r2SCAN predicts that ordered LiTe0.5S1.5(001) [P21/c, no. 14] (7.7 Å thick layer) has an electron affinity of 4.3 eV.
HSE06 predicts that H3O6P2Rb [P-1, no. 2] has a calculated widest gap near the Fermi level of 7.432 eV and a calculated gap between filled and empty levels of 7.432 eV.